DFT results

[HISS] Cl on O's site in amorphous In-Ga-Zn oxide (In:Ga:Zn = 3:1:1), at an O site originally bonded to Ga at 1.85 Å, Ga at 1.95 Å, In at 2.16 Å, Fermi level at the conduction band minimum, against ½Cl2 and ½O2 (remark: a learned potential made the glass; not checked against measurements; one site in one model): energy required to form the defect in charge state +1 = 1.09 eV, energy required to form the defect in charge state -1 = 3.91 eV
[HISS] V_O+2H complex in a-In2O3, mean over sites, Fermi level at the conduction band minimum, against ½O2 and ½H2 (remark: a learned potential made the glass; not checked against measurements): energy required to form the defect in charge state +2 = 2.40 eV, energy required to form the defect in charge state 0 = 4.04 eV
[HISS] interstitial Cl in amorphous In-Ga-Zn oxide (In:Ga:Zn = 1:2:1), at a site where it rests at charge -1 as a chloride ion, with Cl bonded to In at 2.57 Å, In at 2.82 Å, Fermi level at the conduction band minimum, against ½Cl2 (remark: a learned potential made the glass; not checked against measurements; one site in one model): energy required to form the defect in charge state -1 = -1.52 eV
[RPBE//rev-vdW-DF2] Al(acac)Cl adsorbed on Al-terminated RuAl(100), acac: acetylacetonate (remark: the same calculation in rev-vdW-DF2 missed its lab check): formation energy relative to Al(s), CH4(g), H2O(g), HCl(g) and H2(g) = 2.63 eV
[RPBE//rev-vdW-DF2] Ti(CH3CH(CH3)O)3 adsorbed on Al-terminated γ-TiAl(110) (remark: the same calculation in rev-vdW-DF2 missed its lab check): formation energy ΔEf with respect to solid titanium and gaseous CH4, H2O and H2 = 3.98 eV
[DFT (r2SCAN)] interstitial O atom in the vicinity of the a-HfO2/a-In3GaZn2O8 interface, 5.8 Å into the amorphous In3GaZn2O8 from interface 2, bonded to 1 O at charge +2, bonded to 1 Ga + 2 In + 1 Zn at charge -2, Fermi level at the VBM of amorphous In3GaZn2O8, against O2 molecules (remark: one site in one model; the defect moves or rebonds away from this site; not checked against measurements): formation energy of the 0 charge state = 1.03 eV, formation energy of the -1 charge state = 1.87 eV
[hybrid DFT (HSE06)] nitrogen substituting for oxygen in amorphous indium gallium zinc oxide (In:Ga:Zn = 1:1:2), mean over 3 sites with 2 In + 2 Zn around the defect's anion, Fermi level at the conduction band minimum, against ½N2 and ½O2 (remark: a learned potential made the glass; not checked against measurements, and a related check on crystals missed): energy required to form the defect in charge state -1 = 3.72 eV
[optB88-vdW//rev-vdW-DF2] Al(N(CH3)2)Br(ads) on Al3Ta(110) (Al-terminated) (remark: the same calculation in rev-vdW-DF2 missed its lab check): formation energy relative to Al(s), HBr(g), CH4(g), NH3(g) and H2(g) = -1.41 eV
[optB88-vdW//rev-vdW-DF2] CNH2 adsorbed on Al/Co-terminated CoAl(110) (remark: the same calculation in rev-vdW-DF2 missed its lab check): ΔEf (vs. CH4(g), NH3(g), H2(g)) = 0.67 eV
[r2SCAN+rVV10//rev-vdW-DF2] Al(N(CH3)2)2Cp adsorbed on Al-terminated Al3Ti(110) (remark: the same calculation in rev-vdW-DF2 missed its lab check): formation energy referenced to the free CpAl(N(CH3)2)2 molecule = -2.84 eV, formation energy ΔEf with respect to solid aluminum and gaseous CH4, NH3 and H2 = 7.61 eV
[RPBE//rev-vdW-DF2] SiH2N(C(CH3)(NCH3))(CH3) adsorbed on the mixed Ni/Si-terminated NiSi(111) surface (remark: the same calculation in rev-vdW-DF2 missed its lab check): formation energy (gas-phase reference states: CH4, NH3, SiH4, H2) = 4.55 eV
[optB88-vdW//rev-vdW-DF2] CH3CO adsorbed on Rh(211) (remark: the same calculation in rev-vdW-DF2 missed its lab check): ΔEf (vs. CH4(g), H2O(g), H2(g)) = 1.14 eV
[hybrid DFT (HSE06)] O-site N dopant in a-InGaZnO4, at an O site originally bonded to Ga at 1.82 Å, Zn at 2.01 Å, In at 2.11 Å, Fermi level at the conduction band minimum, against ½N2 and ½O2 (remark: a learned potential made the glass; not checked against measurements, and a related check on crystals missed; a single hole may be bound too weakly; one site in one model): energy required to form the defect in charge state 0 = 4.68 eV
[optB88-vdW//rev-vdW-DF2] Ru(10-15) with adsorbed CHCHO (remark: the same calculation in rev-vdW-DF2 missed its lab check): ΔEf (vs. CH4(g), H2O(g), H2(g)) = 1.50 eV
[DFT (r2SCAN)] interstitial H atom in the vicinity of the a-HfO2/a-InGaZn4O7 interface, 1.1 Å into the amorphous HfO2 from interface 1, bonded to 1 O at charge +1, bonded to 1 Hf + 1 Zn at charge -1, Fermi level at the VBM of amorphous InGaZn4O7, against H2 molecules (remark: one site in one model; not checked against measurements): formation energy of the +1 charge state = -1.98 eV
[hybrid DFT (HSE06)] H_O in a-GaZnO (Ga:Zn = 1:2), mean over 7 sites with 1 Ga + 3 Zn around the site, Fermi level at the conduction band minimum, against ½O2 and ½H2 (remark: a learned potential made the glass; not checked against measurements): energy required to form the defect in charge state +1 = 3.48 eV